Computed values

According to PBEsol (partly with r2SCAN force constants) + T-matrix and Boltzmann transport, a Mg substitutional on Ge (Mg_Ge) in zincblende Ge₀.₅Si₀.₅ (ordered model, q = -2, without phonon-carrier scattering) (remark: the same calculation in r2SCAN missed its lab check on dopants that give free carriers; the change in the bonds probably reaches beyond the atoms calculated; the real, disordered material conducts heat much less well) has a lattice thermal conductivity at 300 K (1e17 defects/cm³) of 108 W/(m K), a lattice thermal conductivity at 300 K (1e18 defects/cm³) of 105 W/(m K), a lattice thermal conductivity at 300 K (1e19 defects/cm³) of 84.7 W/(m K), a lattice thermal conductivity at 300 K (1e20 defects/cm³) of 44.4 W/(m K) and a lattice thermal conductivity at 300 K (1e21 defects/cm³) of 16.4 W/(m K). According to r2SCAN, N on O's site in amorphous InGaZnO4 (cooled at 270 K/ps) (charge -1, as a nitride ion, with N bonded to Ga at 1.88 Å, Zn at 2.06 Å, In at 2.07 Å, In at 2.20 Å) (remark: a learned potential made the glass) has a highest harmonic wavenumber of the defect's atoms, with the host held of 754 cm-1 and a Bader charge of that N of -1.54 e. At the scalar-relativistic r2SCAN level, an isolated pair of neutral Ar and Mn atoms (lowest electronic state found, positive if the Mn end is positive) shows a dipole moment (1.1 Å apart) of 1.31 D, a dipole moment (1.2 Å apart) of 1.33 D, a dipole moment (1.3 Å apart) of 1.11 D, a dipole moment (1.4 Å apart) of 0.78 D, a dipole moment (1.5 Å apart) of 0.40 D and a dipole moment (1.6 Å apart) of -3.46 D. At the PBEsol on r2SCAN+rVV10 geometries level, a shorted capacitor of wurtzite AlN (0001) between NbN(110) electrodes (8 cation planes thick, rock-salt NbN strained to fit the film, abrupt single-domain model) (remark: the same calculation in r2SCAN+rVV10 missed its lab check; includes any change in the interface's bonding) shows a change in the electron barrier on polarization switching (pointing away from the electrode minus toward it) of 0.65 eV. According to r2SCAN+rVV10, the reaction O-H* + HfCp(NMe2)3 → O-Hf(C5H5)(NMe2)2* + HNMe2 (HfCp(NMe2)3 = (cyclopentadienyl)tris(dimethylamido)hafnium) at a full inhibitor layer of butyltrihydroxysilane (bound by Si(nBu)(OH)3 + H* → SiC4H11O2* + H2O; 2.8 per nm²) on a-SiO₂ with an OH site density of 4.1 sites/nm² (surface cell area 1.45 nm²) (remark: an unconfirmed saddle; one patch of a glass that a learned potential made; the slab has a lower form) has a reacting H-N distance at the transition state of 1.04 Å, a reacting Hf-O distance at the transition state of 2.88 Å, a reacting O-H distance at the transition state of 1.76 Å and a reacting Hf-N distance at the transition state of 2.25 Å. According to r2SCAN, a Zn atom (bonded to 4 O; 3.35 Å from the defect) at an O vacancy holding one H (charge +1; as H on metal; the missing O was bonded to 1 In and 2 Ga; nearest metals Ga at 2.0 Å, In at 2.0 Å, Ga at 2.4 Å, Ga at 3.5 Å and Zn at 3.5 Å) in amorphous oxide with a metal composition of In:Ga:Zn = 2:3:1 (remark: such values missed their lab check; a learned potential made the glass) has a quadrupole coupling C_Q of ⁶⁷Zn of -23.2 MHz and a field-gradient asymmetry η of 0.49. According to RPBE + a wind-force scattering model, the vacancy-mediated Zr self-diffusion jump in zirconium disilicide (ZrSi₂) [Cmcm] (jump vector (-1, 0, 0) in fractional coordinates, jump length 3.69 Å) (remark: the same calculation in r2SCAN missed its lab check; its sign is often wrong in transition metals) has an electron-wind coefficient K, the wind's effective charge times the resistivity (negative if pushed along the electron flow) (current along the jump) of -218 μΩ cm. At the RPBE//r2SCAN+rVV10 level, the reaction O-H* + HfCl4 → O-HfCl3* + HCl (first ligand exchange) on hydroxylated hexagonal La₂O₃(0001) surface with 10.0 OH/nm² (1.20 nm² supercell) (remark: not checked against measurements) shows a reaction energy (from the separated reactants to the separated products, at the best site found) of -1.34 eV. At the PBEsol level, Ba-doped tetragonal (P42/nmc) HfO₂ with Ba on 3.12% of cation sites and compensating vacancies on 1.56% of O sites (on a (001) polar-phase template at -2% epitaxial strain, in its own energetically favored orientation, one Hf₃₁BaO₆₃ quasirandom configuration) (remark: not checked against measurements; the tetragonal cell is distorted, and is tetragonal only on average) shows a shortest edge of the pseudocubic cell of 4.920 Å, a middle edge of the pseudocubic cell of 5.144 Å and a longest edge of the pseudocubic cell of 5.165 Å. According to PBEsol on HSE06 geometries, the model's 3 Hf atoms bonded to eight O in the amorphous HfO2 in a stack of amorphous HfO2 on amorphous In2O3 (remark: atoms' shifts narrowly missed their lab check; one small model of the interface; the frozen core made Hf's shifts 21% too large in test molecules) has a mean initial-state Hf 4f binding-energy shift (relative to the mean line inside the amorphous HfO2) of -0.04 eV, a lowest initial-state Hf 4f binding-energy shift (relative to the mean line inside the amorphous HfO2) of -0.36 eV and a highest initial-state Hf 4f binding-energy shift (relative to the mean line inside the amorphous HfO2) of 0.18 eV. At the CCSD(T)//ωB97X-D3(BJ) level, the exchange reaction PtCl₂(CO)₂(g) + SiH₂I₂(g) → PtClI(CO)₂(g) + SiH₂ClI(g) (remark: not checked against measurements) shows a reaction enthalpy at 298 K of -54.4 kJ/mol. At the PBEsol (partly with r2SCAN force constants) + T-matrix and Boltzmann transport level, C on O's site in β-Ga2O3 [C2/m] (threefold (two tetrahedral Ga neighbors) O site, charge +4, C relaxed off the site, like an interstitial beside a vacancy, no free-carrier scattering, 1e20 defects/cm³) (remark: the same calculation in r2SCAN missed its lab check on dopants that give free carriers; the defect's scattering is probably a little low; rough, as an atom is too loosely held to be harmonic) shows a mean phonon-defect scattering rate from the force-constant change alone (1.5 THz) of 250 ns⁻¹, a mean phonon-defect scattering rate from the force-constant change alone (2 THz) of 230 ns⁻¹, a mean phonon-defect scattering rate from the force-constant change alone (3 THz) of 280 ns⁻¹, a mean phonon-defect scattering rate from the force-constant change alone (4 THz) of 230 ns⁻¹ and a mean phonon-defect scattering rate from the force-constant change alone (6 THz) of 230 ns⁻¹. According to rev-vdW-DF2//r2SCAN+rVV10, the reaction La(OCH3)* + F* + Si(CH3)3(OCH3)(g) → La(OCH3)2* + SiF(CH3)3(g) at a top La atom (originally bonded to 9 F) on (0001) LaF₃ surface (1.33 nm² supercell) (remark: not checked against measurements) has a reaction energy of the ligand's uptake of -0.03 eV. At the r2SCAN on r2SCAN+rVV10 geometries level, a surface Mo atom (bonded to 10 Mo, and to Si of the adsorbate; 0.1 Å above the adsorbate-free surface's top heavy atom) beside the adsorbed product of the step SiH2* → SiH* + H* (earlier: SiH4 dissociates at its bond to H, then the fragment gives H to the face) on bare Mo(110) surface (θ = 0.89 nm⁻²) (remark: the product may have lower forms) shows a Bader charge of Mo (ground state) of 0.10 e and a Bader charge of Mo (with the core hole, counting its charge) of -0.34 e. At the harmonic transition-state theory on RPBE//rev-vdW-DF2 level, the reaction CO* → C* + O* on Si-terminated tetragonal WSi2(112) (remark: the surface itself rearranges) shows a log10 of the forward rate constant in s⁻¹ (200 °C) of 0.5, a log10 of the forward rate constant in s⁻¹ (300 °C) of 2.5, a log10 of the forward rate constant in s⁻¹ (400 °C) of 3.9, a log10 of the backward rate constant in s⁻¹ (300 °C, per site at unit coverages) of -0.3 and a log10 of the reaction probability per collision from the gas (300 °C) of -10.6. According to BEEF-vdW on rescaled rev-vdW-DF2 geometries, Zn_Nb in the outermost atomic layer of Nb(110) (remark: the same calculation in rev-vdW-DF2 missed its lab check on pure metals) has a substitution energy (Zn taken from solid Zn, Nb returned to solid Nb) of -0.48 eV and a segregation energy (from the like site 4.6 Å deep, negative if this site is favored) of -0.55 eV. According to a collision-limit estimate on PBE0-D3(BJ), the gas-phase reaction Cu(OAc) → Cu + OAc (remark: not checked against measurements) has a log10 of an upper bound on the high-pressure rate constant in s⁻¹ (200 °C) of -17.9, a log10 of an upper bound on the high-pressure rate constant in s⁻¹ (300 °C) of -11.9 and a log10 of an upper bound on the high-pressure rate constant in s⁻¹ (400 °C) of -7.7. At the HSE06 ΔSCF level, an O atom (bonded to 2 Si at 1.67 to 1.81 Å and 1 Al at 1.89 Å; 4.6 Å from the defect's centre; 0.5 Å into the amorphous Al2O3 from the interface) at an O vacancy (charge +2; 1.7 Å into the amorphous SiO2 from the interface) in a stack of a-Al₂O₃ on a-SiO₂ (remark: atoms' shifts narrowly missed their lab check; one small model of the interface; atoms move off their sites; not converged with the cell's size) shows a core-level O 1s binding-energy shift (relative to the same atom without the defect) of 3.84 eV. According to LDA, rutile TiO2 with 4 interstitial H and 1 Ti vacancy in 16 formula units (zero-stress geometry in C2/m, lowest-energy atomic arrangement found, directions of the perfect rutile cell, taking a ≤ b) (remark: not checked against measurements) has a lattice constant a of 4.572 Å, a lattice constant b of 4.572 Å, a lattice constant c of 2.913 Å, a volume per formula unit of 30.44 Å³ and a largest deviation of a cell angle from 90° of 0.7 degrees. According to harmonic transition-state theory on rev-vdW-DF2, AlI* + H* → HI* + Al* on Al₃Ta(110) (Al termination) (remark: this method missed its lab check on barriers; the surface itself rearranges; probably too high; only an estimate, as no saddle converged) has a log10 of the forward rate constant in s⁻¹ (200 °C, per site at unit coverages) of 2.9, a log10 of the forward rate constant in s⁻¹ (300 °C, per site at unit coverages) of 5.0 and a log10 of the forward rate constant in s⁻¹ (400 °C, per site at unit coverages) of 6.5. At the PBE0-D3(BJ)//ωB97X-D3(BJ) level, the protonolysis reaction BCl₃(g) + HCOOH(g) → BCl₂OCHO(g) + HCl(g) shows a reaction enthalpy at 298 K of -9.4 kJ/mol. At the PBE0-D3(BJ) level, gaseous IrCl (remark: spin-orbit coupling is treated only roughly) shows a Ir-Cl distance (centre to ligand) of 2.146 Å, an intrinsic atomic orbital charge on the central Ir of 0.28 e and a Bader charge on the central Ir of 0.35 e. According to r2SCAN on PBEsol geometries, Co on Ir's site at the 1/2⟨110⟩ 60° dislocation in Ir [Fm-3m] (Burgers vector 1/2⟨110⟩, line along ⟨110⟩, glide plane (111), one defect per 8.1 Å of line) (remark: this method missed its lab check in other metals; relaxed with another moment than this method's) has a binding energy to the dislocation (positive if they attract) of 0.37 eV. According to PBEsol, Na₂CdPb [F-43m] (r²SCAN geometry) has a mean Fermi velocity of 7.90 ×10⁵ m/s. According to r2SCAN+rVV10, a free film of polar orthorhombic (Pmn21) HfO2 (bare, from bulk and surface energies alone) (remark: this method missed its lab check; rough under about 2 nm) has a thickness below which it is more stable than the monoclinic (P21/c) phase (at that phase's density) of 0.88 nm. At the RPBE//rev-vdW-DF2 level, the reaction Al(CH3CH(CH2)CH3)(dmap)* → Al(dmap)* + CH3CH(CH2)CH3* on Al-terminated θ-CuAl2(001) (dmap: 1-dimethylamino-2-propoxide) (remark: this method puts whole depositions too far uphill) shows a reaction energy (each species adsorbed separately) of 0.10 eV. At the scalar-relativistic PBE0 level, an isolated pair of neutral As and Kr atoms (lowest electronic state found, relative to the separate atoms) (remark: not checked against measurements) shows an interaction energy (0.7 Å apart) of 600.8 eV, an interaction energy (0.8 Å apart) of 357.2 eV, an interaction energy (0.9 Å apart) of 225.8 eV, an interaction energy (1 Å apart) of 148.9 eV, an interaction energy (1.1 Å apart) of 100.4 eV and an interaction energy (1.2 Å apart) of 68.15 eV. According to LAK + Boltzmann transport with a constant mean free path, lutetium tritelluride (LuTe₃) [Cmcm] (r2SCAN-relaxed structure, a < c < b) (remark: the same calculation in r2SCAN missed its lab check; without dispersion, so weakly bound layers or chains may lie too far apart; so anisotropic that a polycrystal's value can lie far from the mean; numerically unsure, as it hardly conducts in one direction) has an ordinary weak-field Hall coefficient at 295 K (negative if electron-like) (field along a) of -1.56 ×10⁻¹⁰ m³/C, an ordinary weak-field Hall coefficient at 295 K (negative if electron-like) (field along b) of 0.021 ×10⁻¹⁰ m³/C, an ordinary weak-field Hall coefficient at 295 K (negative if electron-like) (field along c) of -8.78 ×10⁻¹⁰ m³/C and an ordinary weak-field Hall coefficient at 295 K (negative if electron-like) (averaged over directions) of -3.44 ×10⁻¹⁰ m³/C. At the r2SCAN level, wurtzite GaN alloyed with Y at 8.33% of the cation sites ((0001) film, biaxial strain ε = +3%, one Ga₄₄Y₄N₄₈ quasirandom cell, no domain walls) (remark: not checked against measurements) shows an elastic constant C11 of 275 GPa, an elastic constant C12 of 94 GPa, an elastic constant C13 of 90 GPa, an elastic constant C33 of 287 GPa and an elastic constant C44 of 94 GPa. According to r2SCAN+rVV10, the reaction MoOCl3* + H2 → MoHCl3(OH)* on AlN(0001) (3 NH₂ + 1 NH₃ on every four surface Al atoms) with the surface product of N-H* + MoOCl₄ → N-MoOCl₃* + HCl (surface cell area 1.00 nm²) (remark: the polar slab has an unscreened field; the precursor's own reaction is doubtful; the reference surface relaxed to a lower form) has a length of the new H-O bond in the product of 0.97 Å and a length of the new Mo-H bond in the product of 1.62 Å. At the r2SCAN level, interstitial O in amorphous In-Ga-Zn oxide (In:Ga:Zn = 5:1:3) (mean over sites) (remark: a learned potential made the glass; not checked against measurements, and a related check on crystals missed) shows a transition level above valence band (0/-2) of 0.47 eV. At the r2SCAN level, an In atom (bonded to 5 O; to 4 O without the defect; 3.71 Å from the defect) at an O vacancy holding two H (charge 0; as two H on metals; the missing O was bonded to 4 In; nearest metals In at 2.2 Å, In at 2.2 Å, In at 2.2 Å, In at 2.3 Å and In at 3.7 Å) in amorphous In-Ga-Zn oxide (In:Ga:Zn = 4:1:1) (remark: such values missed their lab check, which had only other elements; a learned potential made the glass; includes a lasting rearrangement of the glass) shows a quadrupole coupling C_Q of ¹¹⁵In of 255 MHz and a field-gradient asymmetry η of 0.63.